{"compound": "GaAl4PAs4", "space_group": "Imm2", "method": "hybrid DFT (HSE06)", "calculated bandgap [eV]": 2.10}
{"compound": "tetragonal diplatinum silicide", "system": "antimony substituting for platinum (Sb_Pt), x_Sb = 25%", "method": "DFT-PBEsol", "density of states within about 0.4 eV of the Fermi energy [states/eV per atom]": 0.417}
{"compound": "zinc-blende GaP", "space_group": "F-43m", "system": "Se substituting for Ga, 3.7% Se", "method": "hybrid DFT (HSE06)", "largest single-site spin moment (m_max) [Bohr magnetons]": 0.150}
{"compound": "Mg5Bi(10-10) slab", "space_group": "R32", "system": "t_film = 8.0 Å", "method": "MACE-MPA-0 (machine-learned potential)", "E_surf [J m-2]": 0.52}
{"compound": "IrPb", "space_group": "Cmcm", "method": "DFT (r2SCAN)", "E_form [eV atom⁻¹]": 0.18}
{"compound": "BaSbAs", "space_group": "P3m1", "system": "aluminum substituting for arsenic (Al_As), 1 out of 9", "method": "hybrid DFT (HSE06)", "remark": "doubtful: the cells may differ in a second way, such as a distortion that only some of them made, so their differences needn't come from the stated change", "density of states within about 0.4 eV of the Fermi energy [states/eV per atom]": 0.352}
{"compound": "Te2Se", "system": "neutral selenium-on-tellurium antisite (Se_Te) (3-fold site) in a sheet, supercell of 48 atoms", "method": "DFT (r2SCAN)", "remark": "doubtful", "conduction band minimum below the vacuum level [eV]": 5.04}
{"compound": "LaSeO3F(010) slab", "space_group": "P21/m", "system": "t_film = 14.7 Å", "method": "HSE12s", "remark": "doubtful: the cells may differ in a second way, such as a distortion that only some of them made, so their differences needn't come from the stated change", "valence band maximum below the vacuum level [eV]": 7.53}
{"compound": "Sr4MoVO8", "space_group": "Cmmm", "system": "neutral oxygen vacancy (Vac_O) (next to 1 V), supercell of 28 atoms", "method": "WC", "density of states within about 0.4 eV of the Fermi energy [states/eV per atom]": 0.380, "spin polarisation in the vicinity of the Fermi level [%]": 11.01, "total spin magnetic moment of the cell [Bohr magnetons]": 4.04, "largest single-site spin moment (m_max) [Bohr magnetons]": 1.209}
{"compound": "MgAg5Bi2Se8", "space_group": "P1", "system": "close pair", "method": "DFT-PBEsol", "density of states within about 0.4 eV of the Fermi energy [states/eV per atom]": 0.513}
{"compound": "InGa6P7", "space_group": "R3", "method": "GFN1-xTB (tight binding)", "G_VRH [GPa]": 37.76, "Young's modulus (Voigt–Reuss–Hill average) [GPa]": 96.24, "C11 [GPa]": 127.8, "C12 [GPa]": 46.20, "C13 [GPa]": 39.15, "C33 [GPa]": 135.8}
{"compound": "Sn2Si3C4Ge", "space_group": "Imm2", "method": "DFT-PBEsol", "V/N [Å3/atom]": 14.1}
{"compound": "Y2ScIn2", "space_group": "P4/mbm", "method": "DFT (r2SCAN)", "E_form [eV atom⁻¹]": -0.55}
{"compound": "Ni3V2O8", "space_group": "Cmce", "system": "Ru substituting for V, 1 in 4", "method": "TM", "remark": "doubtful: it includes the strain energy of another functional's geometry", "energy of substitution [eV]": 6.17}
{"compound": "Ag4Cu4Ti2SeS7", "space_group": "C2", "system": "small pair separation", "method": "hybrid DFT (HSE06)", "minimum Se–Se separation [angstrom]": 3.916}
{"compound": "TaNb2WSe8", "space_group": "Pmm2", "system": "neutral Nb vacancy (site 1 of 2), 48-atom cell, from the pure elements", "method": "r2SCAN+SOC", "remark": "doubtful: it includes the strain energy of another functional's geometry", "formation enthalpy [eV]": 4.53}
{"compound": "SnZnSSe", "space_group": "R3m", "method": "DFT (LDA)", "remark": "doubtful: it includes the strain energy of another functional's geometry", "E_form [eV atom⁻¹]": -0.46}
{"compound": "Ca4PbGeO8", "space_group": "Cmmm", "method": "DFT-PBEsol", "remark": "doubtful: it relaxed to a cell whose proportions differ from the given one's by over 8%", "E_form [eV atom⁻¹]": -2.27}
{"compound": "Fe3Pt6MnNi2", "space_group": "C2/m", "method": "r2SCAN+rVV10", "remark": "not the ground state", "V/N [Å3/atom]": 13.7}
{"compound": "Ti6CSb", "space_group": "R-3", "system": "lead substituting for antimony (Pb_Sb), 1 out of 4", "method": "SevenNet-0 (machine-learned potential)", "energy of substitution [eV]": 1.18}
{"compound": "bixbyite In2O3", "space_group": "Ia-3", "system": "Sr substituting for In (site 2 of 2), 1 in 16", "method": "hybrid DFT (HSE06)", "remark": "doubtful: it includes the strain energy of another functional's geometry", "energy of substitution [eV]": 0.83}
{"compound": "Ca4AgPd3Zn2", "space_group": "C2", "method": "hybrid DFT (HSE06)", "E_form [eV atom⁻¹]": -0.64}
{"compound": "Rb2SbF5 (rubidium pentafluoroantimonate)", "space_group": "Cmcm", "method": "DFT-PBEsol", "remark": "doubtful", "harmonic mean of the directional hole effective masses [m0]": 7.572}
{"compound": "Sc4Ir2Si", "space_group": "R-3m", "system": "(0001) surface, 14.6 Å film", "method": "DFT (r2SCAN)", "E_surf [J m-2]": 1.14}
{"compound": "LaNi2Si2", "space_group": "P4/nmm", "method": "DFT (r2SCAN)", "lattice parameter a [angstrom]": 4.071, "c lattice constant [angstrom]": 9.703}
{"compound": "La2Pd4Ge3Si", "space_group": "P-4m2", "system": "indium substituting for palladium (In_Pd) (site 1 of 3), 1 out of 16", "method": "DFT (r2SCAN)", "lattice parameter a [angstrom]": 4.361, "c lattice constant [angstrom]": 10.19, "⟨dNN⟩ (dopant site, 4-fold coordination) [angstrom]": 2.710, "ΔV/V (per-atom volumes) [%]": 1.031}
{"compound": "CuHg2BS4", "space_group": "I-4", "method": "DFT (r2SCAN)", "calculated smallest valence-to-conduction band gap at the same k-point [eV]": 0.438}
{"compound": "Ba2SnTe3(11-20) slab", "space_group": "P-3m1", "system": "t_film = 4.8 Å", "method": "MACE-MPA-0 (machine-learned potential)", "E_surf [J m-2]": 0.27}
{"compound": "SiS2 (silicon disulfide)", "system": "(010) thin film, ca. 12 Å thick, outermost sulfur exchanged for tellurium", "method": "hybrid DFT (HSE06)", "calculated bandgap [eV]": 2.65}
{"compound": "Sc4HfAl2(10-11) slab", "space_group": "R-3m", "system": "t_film = 8.2 Å", "method": "DFT-PBEsol", "density of states within about 0.2 eV of the Fermi energy [states/eV per atom]": 1.629}
{"compound": "Rb2Ga2Se3S", "space_group": "P1", "method": "DFT (r2SCAN)", "remark": "doubtful", "me* [m0]": 0.28}
{"compound": "Fe5GaSn2", "space_group": "Cmmm", "method": "PBEsol+DMFT", "maximum dynamically screened moment of a d shell in the paramagnetic state [Bohr magnetons]": 2.162, "largest instantaneous d-electron local moment [Bohr magnetons]": 2.489}